First-principles data

With DFT-r2SCAN, we obtain for Mg2CoAlO5 (Ima2) a total magnetic moment per atom of 0.0 μB per atom.